The etch step (*O)3SiCl + HCl(g) → (*O)2SiCl2 + *OH (HCl breaking the Si-O back bond) on (101) surface of α-cristobalite SiO$_2$ with 4.9 chlorine atoms per square nanometer (1.63 nm² surface cell) was studied in HSE06-D3(BJ)//r2SCAN+rVV10 with a CCSD(T) cluster correction (remark: not checked against measurements), where its energy change on adsorption of the intact reactant (negative if bound) equals -0.17 eV and its E(product) − E(separated reactants) equals 0.96 eV.

Within HSE06-D3(BJ)//r2SCAN+rVV10 with a CCSD(T) cluster correction, the etch step (*N)SiF3 + H2O(g) → *NH + SiF3(OH)(g) (H2O breaking the last Si-N back bond; once the site has reacted with 2 HF) on (0001)-oriented β-Si$_3$N$_4$ capped with F and NH at respective areal densities of 6.0 and 6.0 per nm² (1.50 nm² surface cell) (remark: not checked against measurements) is found to have an energy change on adsorption of the intact reactant (negative if bound) of -0.43 eV, a net energy change from isolated reactants to isolated products of -0.44 eV, a reaction energy from separated reactants to adsorbed products of -0.71 eV and an E$_{des}$ of the gaseous product of 0.27 eV.

Within HSE06-D3(BJ)//r2SCAN+rVV10 with a ωB97M-V cluster correction, the etch step (*Ge)2(*GeI)GeI + I(g) → (*Ge)2GeI2 + *GeI• (I• breaking the Ge-Ge dimer bond) on (2×1) Ge(100) with I on every dimer atom, one each (1.28 nm² surface cell) (remark: not checked against measurements; without the halogen atom's spin-orbit coupling) is found to have an energy of adsorption before the reaction step (negative if bound) of -0.33 eV.

Within rev-vdW-DF2//r2SCAN+rVV10, the ligand transfer F* + SOCl2 → Cl* + SOFCl, which hands Cl to a top Al atom (originally bonded to 6 F) on α-AlF$_3$(01-12) at the hexacoordinated surface site (1.92 nm² surface cell) (remark: not checked against measurements) is found to have an energy of adsorption before the reaction step (negative if bound) of -1.26 eV, an energy of reaction between the separated reactants and the separated products of 0.36 eV, a reaction energy from the separated reactants to the adsorbed products, before desorption of -0.60 eV and an E$_{des}$(product) of 0.96 eV.